{"formula": "Sb in Si(001) under Cl at Δμ = −0.43 eV", "xc": "VASP (PBE)", "surface energy σ [J/m²]": 0.785, "threshold chemical potential for clearing [eV]": -0.867, "average surface stress τ_avg [N/m]": 0.145, "distance from a phase boundary [eV]": 0.44}